DFT results

Compound & Symmetry & Method & Mixing energy relative to Al and Ga in the Fm$\bar{3}$m structure [meV per atom] \\
\hline
AlGa$_{3}$ & Pm$\bar{3}$m & PET-OMat-S (machine-learned potential) & 23.89 \\